Simulation summary

| formula | space group | theory | remark | result |
|---|---|---|---|---|
| Sc5AsS4 | Immm, no. 71 | r2SCAN+rVV10 | - | elongation of the Wulff shape 1.01; ECS flatness 1.002; surface energy weighted by Wulff facet area fractions 0.83 J/m²; formation energy of a 5 nm nanoparticle -1.911 eV atom⁻¹; equilibrium morphology sphericity 0.81 |
| Hf2CAs | P63/mmc | r2SCAN meta-GGA | - | elongation of the Wulff shape 1.32; ECS flatness 1; area fraction of the dominant facet family in the Wulff shape 46 %; surface energy weighted by Wulff facet area fractions 1.70 J/m²; formation energy of a 5 nm nanoparticle -0.886 eV atom⁻¹; equilibrium morphology sphericity 0.93 |
| InY3N2 | P63/mmc, no. 194 | r2SCAN meta-GGA | - | elongation of the Wulff shape 1.4; ECS flatness 1; area fraction of the dominant facet family in the Wulff shape 45 %; surface energy weighted by Wulff facet area fractions 1.23 J/m²; formation energy of a 5 nm nanoparticle -1.280 eV atom⁻¹; equilibrium morphology sphericity 0.92 |
| MnKRbCl4 | P21/m, no. 11 | r2SCAN+U+rVV10 | - | elongation of the Wulff shape 1.278; ECS flatness 1.01; area fraction of the dominant facet family in the Wulff shape 35 %; surface energy weighted by Wulff facet area fractions 0.18 J/m²; formation energy of a 5 nm nanoparticle -1.929 eV atom⁻¹; equilibrium morphology sphericity 0.88 |
| BiSc2Se | R-3m, no. 166 | r2SCAN meta-GGA | - | elongation of the Wulff shape 1.02; ECS flatness 1; area fraction of the dominant facet family in the Wulff shape 100 %; surface energy weighted by Wulff facet area fractions 0.45 J/m²; formation energy of a 5 nm nanoparticle -1.192 eV atom⁻¹; equilibrium morphology sphericity 0.81 |
| HgRb2O2 | I4/mmm, no. 139 | r2SCAN+rVV10 | - | elongation of the Wulff shape 1.16; ECS flatness 1; area fraction of the dominant facet family in the Wulff shape 59 %; surface energy weighted by Wulff facet area fractions 0.30 J/m²; formation energy of a 5 nm nanoparticle -1.124 eV atom⁻¹; equilibrium morphology sphericity 0.83 |
| huanzalaite (WMgO4) | - | r2SCAN+rVV10 | - | elongation of the Wulff shape 1.07; ECS flatness 1.401; area fraction of the dominant facet family in the Wulff shape 25 %; surface energy weighted by Wulff facet area fractions 1.08 J/m²; formation energy of a 5 nm nanoparticle -2.600 eV atom⁻¹; equilibrium morphology sphericity 0.91 |
| scheelite-type WSrO4 | - | r2SCAN meta-GGA | - | elongation of the Wulff shape 1; ECS flatness 1.18; area fraction of the dominant facet family in the Wulff shape 38 %; surface energy weighted by Wulff facet area fractions 0.63 J/m²; formation energy of a 5 nm nanoparticle -2.816 eV atom⁻¹; equilibrium morphology sphericity 0.94 |
| AlNb3C2 | P63/mmc, no. 194 | r2SCAN meta-GGA | - | elongation of the Wulff shape 1.19; ECS flatness 1; area fraction of the dominant facet family in the Wulff shape 42 %; surface energy weighted by Wulff facet area fractions 2.33 J/m²; formation energy of a 5 nm nanoparticle -0.388 eV atom⁻¹; equilibrium morphology sphericity 0.93 |
| TaMnCo4 | F-43m | r2SCAN meta-GGA | - | elongation of the Wulff shape 1; ECS flatness 1; surface energy weighted by Wulff facet area fractions 2.707 J/m²; formation energy of a 5 nm nanoparticle 0.098 eV atom⁻¹; equilibrium morphology sphericity 0.99 |
| InAsTe3 | P21/m, no. 11 | r2SCAN+rVV10 | - | elongation of the Wulff shape 1.092; ECS flatness 2.04; area fraction of the dominant facet family in the Wulff shape 43 %; surface energy weighted by Wulff facet area fractions 0.28 J/m²; formation energy of a 5 nm nanoparticle -0.118 eV atom⁻¹; equilibrium morphology sphericity 0.84 |
| BiCu | Pmma, no. 51 | r2SCAN+rVV10 | - | elongation of the Wulff shape 1.09; ECS flatness 2.8; area fraction of the dominant facet family in the Wulff shape 54 %; surface energy weighted by Wulff facet area fractions 0.46 J/m²; formation energy of a 5 nm nanoparticle 0.175 eV atom⁻¹; equilibrium morphology sphericity 0.78 |
| Sc5SbSe5 | C2/m | r2SCAN meta-GGA | - | elongation of the Wulff shape 1.03; ECS flatness 1.2; area fraction of the dominant facet family in the Wulff shape 38 %; surface energy weighted by Wulff facet area fractions 0.469 J/m²; formation energy of a 5 nm nanoparticle -1.662 eV atom⁻¹; equilibrium morphology sphericity 0.81 |
| Y3Ge5 | Fdd2 | r2SCAN meta-GGA | with most of the surface rearranged | elongation of the Wulff shape 1.03; ECS flatness 1.02; area fraction of the dominant facet family in the Wulff shape 28 %; surface energy weighted by Wulff facet area fractions 0.877 J/m²; formation energy of a 5 nm nanoparticle -0.624 eV atom⁻¹; equilibrium morphology sphericity 0.94 |
| TlSb | P63mc, no. 186 | r2SCAN+rVV10 | with most of the surface rearranged | elongation of the Wulff shape 1.24; ECS flatness 1; surface energy weighted by Wulff facet area fractions 0.366 J/m²; formation energy of a 5 nm nanoparticle 0.253 eV atom⁻¹; equilibrium morphology sphericity 0.96 |
| Sc6AsS5 | C2/m | r2SCAN meta-GGA | - | elongation of the Wulff shape 1; ECS flatness 1.001; surface energy weighted by Wulff facet area fractions 0.65 J/m²; formation energy of a 5 nm nanoparticle -1.921 eV atom⁻¹; equilibrium morphology sphericity 0.81 |
| Hf4CdIn10Al | P4mm | r2SCAN+rVV10 | - | elongation of the Wulff shape 1; ECS flatness 1.07; surface energy weighted by Wulff facet area fractions 1.14 J/m²; formation energy of a 5 nm nanoparticle 0.011 eV atom⁻¹; equilibrium morphology sphericity 0.92; {001} Wulff area fraction 10.7 % |
| Cu5CoSc6 | Immm, no. 71 | r2SCAN+rVV10 | - | elongation of the Wulff shape 1; ECS flatness 1.017; surface energy weighted by Wulff facet area fractions 1.65 J/m²; formation energy of a 5 nm nanoparticle -0.044 eV atom⁻¹; equilibrium morphology sphericity 0.95 |
| Ir2Zr7Te2 | Imm2, no. 44 | r2SCAN meta-GGA | - | elongation of the Wulff shape 1.38; ECS flatness 1.11; area fraction of the dominant facet family in the Wulff shape 31.6 %; surface energy weighted by Wulff facet area fractions 1.26 J/m²; formation energy of a 5 nm nanoparticle -0.560 eV atom⁻¹; equilibrium morphology sphericity 0.92 |
| ErNiP | P63/mmc | r2SCAN meta-GGA | - | elongation of the Wulff shape 1; ECS flatness 1.082; surface energy weighted by Wulff facet area fractions 1.57 J/m²; formation energy of a 5 nm nanoparticle -1.146 eV atom⁻¹; equilibrium morphology sphericity 0.93 |
| BeHg3S4 | I-42m, no. 121 | r2SCAN+rVV10 | - | elongation of the Wulff shape 1; ECS flatness 1.17; area fraction of the dominant facet family in the Wulff shape 59 %; surface energy weighted by Wulff facet area fractions 0.444 J/m²; formation energy of a 5 nm nanoparticle -0.362 eV atom⁻¹; equilibrium morphology sphericity 0.92 |
| Nb2AlC MAX phase | P63/mmc | r2SCAN meta-GGA | - | elongation of the Wulff shape 1.18; ECS flatness 1; area fraction of the dominant facet family in the Wulff shape 45 %; surface energy weighted by Wulff facet area fractions 2.39 J/m²; formation energy of a 5 nm nanoparticle -0.319 eV atom⁻¹; equilibrium morphology sphericity 0.94 |
| NbSe4 | P4/mcc, no. 124 | r2SCAN+rVV10 | - | elongation of the Wulff shape 2.15; ECS flatness 1; area fraction of the dominant facet family in the Wulff shape 58 %; surface energy weighted by Wulff facet area fractions 0.29 J/m²; formation energy of a 5 nm nanoparticle -0.560 eV atom⁻¹; equilibrium morphology sphericity 0.85 |
| VCr2O6 | P42/mnm, no. 136 | r2SCAN meta-GGA | - | elongation of the Wulff shape 1.55; ECS flatness 1; area fraction of the dominant facet family in the Wulff shape 53 %; surface energy weighted by Wulff facet area fractions 0.968 J/m²; formation energy of a 5 nm nanoparticle -2.284 eV atom⁻¹; equilibrium morphology sphericity 0.91 |
| InCo6Sc12 | Im-3, no. 204 | r2SCAN meta-GGA | - | elongation of the Wulff shape 1; ECS flatness 1; surface energy weighted by Wulff facet area fractions 1.50 J/m²; formation energy of a 5 nm nanoparticle -0.002 eV atom⁻¹; equilibrium morphology sphericity 0.99; {100} Wulff area fraction 14.4 % |
| YSc3O6 | P21/m | r2SCAN meta-GGA | - | elongation of the Wulff shape 1.18; ECS flatness 1.02; area fraction of the dominant facet family in the Wulff shape 30 %; surface energy weighted by Wulff facet area fractions 1.38 J/m²; formation energy of a 5 nm nanoparticle -3.691 eV atom⁻¹; equilibrium morphology sphericity 0.921 |
| BeZnSi2N4 | I-4, no. 82 | r2SCAN meta-GGA | - | elongation of the Wulff shape 1.03; ECS flatness 1; area fraction of the dominant facet family in the Wulff shape 62 %; surface energy weighted by Wulff facet area fractions 2.50 J/m²; formation energy of a 5 nm nanoparticle -0.942 eV atom⁻¹; equilibrium morphology sphericity 0.913 |
| FeMn3 | Pmmm, no. 47 | r2SCAN meta-GGA | - | elongation of the Wulff shape 1.03; ECS flatness 1.03; area fraction of the dominant facet family in the Wulff shape 26 %; surface energy weighted by Wulff facet area fractions 1.887 J/m²; formation energy of a 5 nm nanoparticle 0.236 eV atom⁻¹; equilibrium morphology sphericity 0.95 |
| Sn2Ti6As | P-62m, no. 189 | r2SCAN meta-GGA | - | elongation of the Wulff shape 1; ECS flatness 1.08; area fraction of the dominant facet family in the Wulff shape 51.2 %; surface energy weighted by Wulff facet area fractions 1.74 J/m²; formation energy of a 5 nm nanoparticle -0.325 eV atom⁻¹; equilibrium morphology sphericity 0.96 |
| Hf4Ni15Al | P4/mmm | r2SCAN+rVV10 | - | elongation of the Wulff shape 1; ECS flatness 1; surface energy weighted by Wulff facet area fractions 2.75 J/m²; formation energy of a 5 nm nanoparticle -0.211 eV atom⁻¹; equilibrium morphology sphericity 0.94 |
| BiAl2Sb | I-42d, no. 122 | r2SCAN+rVV10 | - | elongation of the Wulff shape 1.02; ECS flatness 1; area fraction of the dominant facet family in the Wulff shape 50 %; surface energy weighted by Wulff facet area fractions 0.69 J/m²; formation energy of a 5 nm nanoparticle 0.062 eV atom⁻¹; equilibrium morphology sphericity 0.94 |
| TiMn2S6 | P-3m1, no. 164 | r2SCAN+rVV10 | - | elongation of the Wulff shape 1; ECS flatness 4.39; area fraction of the dominant facet family in the Wulff shape 66 %; surface energy weighted by Wulff facet area fractions 0.37 J/m²; formation energy of a 5 nm nanoparticle -0.958 eV atom⁻¹; equilibrium morphology sphericity 0.65 |